Calculations on Ni in dilute solid solution in dipalladium silicide (space group #189) with r2SCAN meta-GGA (remark: it replaces Pd) yield a change of volume of -4.4 Å³ per solute atom.